At the r2SCAN+SOC level, a P_S center in CdHg2S2Se (Cmc2_1) (substitution level 1/12) (remark: doubtful: it includes the strain energy of another functional's geometry) shows a ΔE_sub of 1.63 eV.
At the GGA-PBEsol level, a Bi_Sb center in Cu3SbTe4 (Pmn2_1) (substitution level 1/4) shows a ΔE_sub of -0.09 eV.
At the rev-vdW-DF2 level, a Mo_Hf center (13-fold site) in hafnium telluride Hf3Te2 (I4/mmm) (substitution level 1/15) (remark: doubtful: it includes the strain energy of another functional's geometry) shows a ΔE_sub of 1.47 eV.
At the LDA level, a Hf_Ca center in ilmenite-type CaO3Sn (substitution level 1/6) (remark: doubtful: it includes the strain energy of another functional's geometry) shows a ΔE_sub of 0.17 eV.
At the GGA-PBEsol level, Pd substituting for Nb in NbS (P3m1) (1 in 18) shows a ΔE_sub of 1.19 eV.
At the MS0 level, a Sb_W center in epsilon-CW2 (substitution level 1/18) (remark: doubtful: it includes the strain energy of another functional's geometry) shows a ΔE_sub of 3.92 eV.
At the r²SCAN level, an Y_Hf center (6-fold site) in hafnium silicide Hf3Si2 (P4/mbm) (substitution level 1/18) shows a ΔE_sub of 0.74 eV.
At the SevenNet-l3i5 (machine-learned potential) level, Cd substituting for Zn in CaRhZn (C2/m) (1 in 12) shows a ΔE_sub of 0.41 eV.